Simulation summary

- Ru(CH3NC(CH3)NCH2)(Me-amd) adsorbed on Ru/Si-terminated CsCl-type RuSi(110), Me-amd: N,N'-dimethylacetamidinate: optB88-vdW//rev-vdW-DF2 (remark: the same calculation in rev-vdW-DF2 missed its lab check) formation energy referenced to solid Ru and gas-phase CH4, NH3 and H2 7.79 eV
- an O vacancy near the interface of Al2O3 on 4H-SiC(0001), 4.8 Å into the amorphous Al2O3 from interface 1, the Si face, (0001), of 4H-SiC against Al2O3, at a site bonded to 4 Al, Fermi level at the VBM of 4H-SiC, against O2 molecules: HISS (remark: one site in one model; a lower structure may be missing; not checked against measurements) E_f (q = +2) 3.11 eV
- F on O's site in amorphous InGaZnO4, at an O site originally bonded to Ga at 1.90 Å, Zn at 2.13 Å, In at 2.18 Å, In at 2.25 Å, Fermi level at the conduction band minimum, against ½F2 and ½O2: r2SCAN (remark: a learned potential made the glass; not checked against measurements; one site in one model) E_f (q = +1) -0.98 eV
- atomic O adsorbed on Al-terminated θ-CuAl2(001) precovered with 13.7 O per nm², cell cross-section 1.46 nm^2: optB88-vdW//rev-vdW-DF2 (remark: the same calculation in rev-vdW-DF2 missed its lab check on clean surfaces; the surface itself rearranges; the layer rearranges into a higher form than its reference, and a lower one may exist; the layer has a lower arrangement that the search missed; may include a further rebuilding of the surface) E_f (vs. H2O(g), H2(g)) -1.90 eV, ΔE_ads relative to the clean surface (positive = weaker adsorption) 0.39 eV
- MoI(ads) on Si-precovered Mo(110) with an Si areal density of 14.3 × 10^14 cm⁻², cell cross-section 1.12 nm^2: r2SCAN+rVV10//rev-vdW-DF2 (remark: the same calculation in rev-vdW-DF2 missed its lab check on clean surfaces; the surface itself rearranges; an adsorbed state may be short-lived) E_form (ref. Mo(s), HI(g), H2(g)) -1.54 eV, ΔE_ads relative to the clean surface (positive = weaker adsorption) 0.02 eV
- CH3C/Rh(211) adsorption system: RPBE//rev-vdW-DF2 (remark: the same calculation in rev-vdW-DF2 missed its lab check) E_f (vs. CH4(g), H2(g)) 1.58 eV
- CNC(CH3)NC/Ru(0001) adsorption system: rev-vdW-DF2 (remark: this method missed its lab check) ΔE_form with CH4, NH3 and H2 gases as the energy reference 4.58 eV
- star-C4 adsorbed on Ni-terminated δ-Ni2Si(100) (axes b < a < c), star-C4: three bare carbon atoms around a fourth: r2SCAN+rVV10//rev-vdW-DF2 (remark: the same calculation in rev-vdW-DF2 missed its lab check; the surface itself rearranges) E_f (vs. CH4(g), H2(g)) 9.62 eV
- adsorbed AlI4 on the Al-terminated γ-TiAl(110) surface: optB88-vdW//rev-vdW-DF2 (remark: the same calculation in rev-vdW-DF2 missed its lab check) E_form (ref. Al(s), HI(g), H2(g)) -6.10 eV
- one H atom captured in an O vacancy in a-InGaZnO_x (In:Ga:Zn = 4:1:1), mean over 4 sites with 4 In around the site, Fermi level at the conduction band minimum, against ½O2 and ½H2: HSE06 (remark: a learned potential made the glass; not checked against measurements) E_f (q = +1) 2.96 eV
- atomic H adsorbed on Si-terminated C54-TiSi2(111) precovered with 17.6 Ti per nm², cell cross-section 1.36 nm^2: rev-vdW-DF2 (remark: this method missed its lab check on clean surfaces; the program warned about an electronic state) H2(g)-referenced formation energy -0.91 eV, ΔE_ads relative to the clean surface (positive = weaker adsorption) -0.65 eV
- Ta(CO)3 adsorbed on the nitrogen-terminated (10-11) face of epsilon-phase TaN: optB88-vdW//rev-vdW-DF2 (remark: the same calculation in rev-vdW-DF2 missed its lab check) formation energy referenced to solid Ta and gas-phase CH4, H2O and H2 1.84 eV
- Rh(CH2CCH2)(CO)2/RhSi(011) (MnP-type, Si-terminated, axes b < a < c): RPBE//rev-vdW-DF2 (remark: the same calculation in rev-vdW-DF2 missed its lab check) formation energy referenced to solid Rh and gas-phase CH4, H2O and H2 6.76 eV
- a-InGaZnO (In:Ga:Zn = 3:1:2) with one O atom replaced by F, in place of an O atom that had three In neighbors at 2.07, 2.13 and 2.15 Å, Fermi level at the bottom of the conduction band, with 1/2 F2 and 1/2 O2 as references: HSE06 (relaxed in HSE06) (remark: a learned potential made the glass; not checked against measurements; one site in one model) E_f (q = +1) -1.72 eV
- CH3N(CH2)CH2/Ni(111) adsorption system: RPBE//rev-vdW-DF2 (remark: the same calculation in rev-vdW-DF2 missed its lab check) ΔE_form with CH4, NH3 and H2 gases as the energy reference 4.37 eV
- SiH3 adsorbed on (112)-oriented, Si-terminated tetragonal MoSi2 after predeposition of 16.9 Si atoms per nm², cell cross-section 1.24 nm^2: optB88-vdW//rev-vdW-DF2 (remark: the same calculation in rev-vdW-DF2 missed its lab check on clean surfaces; the surface itself rearranges; the layer rearranges into a lower form than its reference; the layer has a lower arrangement that the search missed) E_f (vs. SiH4(g), H2(g)) -0.92 eV, ΔE_ads relative to the clean surface (positive = weaker adsorption) -0.11 eV
- CH3NCHO/Cu(111) adsorption system: RPBE//rev-vdW-DF2 (remark: the same calculation in rev-vdW-DF2 missed its lab check) ΔE_form (ref. CH4(g), NH3(g), H2O(g), H2(g)) 3.45 eV
- a-InGaZnO (In:Ga:Zn = 3:1:1) with one O atom replaced by N, in place of an O atom that had three In neighbors at 2.09, 2.12 and 2.15 Å, Fermi level at the bottom of the conduction band, with 1/2 N2 and 1/2 O2 as references: HISS (remark: a learned potential made the glass; not checked against measurements, and a related check on crystals missed; a single hole may be bound too weakly; one site in one model) E_f (q = 0) 4.64 eV
- a-InGaZnO (In:Ga:Zn = 2:1:2) with one O atom replaced by N, on O site, pre-defect bond distances 1.96 Å to Zn and 2.10/2.18/2.33 Å to In, EC − EF = 0, w.r.t. ½N2 and ½O2: HSE06 (remark: a learned potential made the glass; not checked against measurements, and a related check on crystals missed; one site in one model; may include the glass's own relaxation; includes a lasting rearrangement of the glass) E_f (q = +1) 4.83 eV
- CH3CH2CHC surface species on ScSi(010) with Sc and Si in the topmost layer (axis lengths c < a < b): RPBE//rev-vdW-DF2 (remark: the same calculation in rev-vdW-DF2 missed its lab check; the program warned about an electronic state) E_f (vs. CH4(g), H2(g)) 4.66 eV
- atomic O adsorbed on Ir(111) precovered with 1.9 CH2CHCH2 per nm², 1.03 nm² cell: RPBE//rev-vdW-DF2 (remark: the same calculation in rev-vdW-DF2 missed its lab check on clean surfaces) E_f (vs. H2O(g), H2(g)) 0.90 eV, ΔE_ads relative to the clean surface (positive = weaker adsorption) 0.05 eV
- interstitial fluorine in amorphous indium gallium zinc oxide (In:Ga:Zn = 2:2:1), site where it relaxes to a fluoride ion in the -1 charge state, d(F–Zn) = 2.05 Å, d(F–In) = 2.25, 2.30 Å, EF = EC, μ_F = ½E(F2): r2SCAN (remark: a learned potential made the glass; not checked against measurements; one site in one model) E_f (q = -1) -3.92 eV
- a-InGaZnO (In:Ga:Zn = 1:1:2) with one O atom replaced by F, on a threefold O site with Ga (1.84, 1.88 Å) and Zn (1.97 Å) neighbors in the defect-free host, Fermi energy at the conduction band edge, with respect to ½F2 and ½O2: r2SCAN (remark: a learned potential made the glass; not checked against measurements; one site in one model; includes a lasting rearrangement of the glass) E_f (q = +1) -0.92 eV
- PO adsorbed on Pt(111): r2SCAN+rVV10//rev-vdW-DF2 (remark: the same calculation in rev-vdW-DF2 missed its lab check) ΔE_form with H2O, PH3 and H2 gases as the energy reference -2.58 eV
- interstitial chlorine in amorphous indium zinc oxide (In:Zn = 1:1), at a site where it rests at charge -1 as a chloride ion, with Cl bonded to In at 2.59 Å, Zn at 2.73 Å, Zn at 2.74 Å, In at 2.85 Å, Fermi level at the conduction band minimum, against ½Cl2: r2SCAN (remark: a learned potential made the glass; not checked against measurements; one site in one model) E_f (q = -1) -0.66 eV
- an O vacancy in amorphous In-Zn oxide (In:Zn = 1:5), mean over 4 sites with 2 In + 2 Zn around the O site, Fermi level at the conduction band minimum, against ½O2: HSE06 (remark: a learned potential made the glass; not checked against measurements) E_f (q = +2) 2.98 eV
- molecular N2 interstitial defect in amorphous InGaO (In/Ga = 1/1), EF = E_CBM, with respect to N2(g), site bordering a void, geometry at charge 0: N2 molecule, both N atoms without metal bonds: HISS (remark: a learned potential made the glass; not checked against measurements; without dispersion; one site in one model) E_f (q = 0) 1.44 eV
- interstitial fluorine in amorphous indium gallium oxide (In:Ga = 2:1), site where it relaxes to a fluoride ion in the -1 charge state, d(F–Ga) = 2.11 Å, d(F–In) = 2.16, 2.22 Å, EF = EC, μ_F = ½E(F2): HSE06 (relaxed in HSE06) (remark: a learned potential made the glass; not checked against measurements; one site in one model) E_f (q = -1) -2.58 eV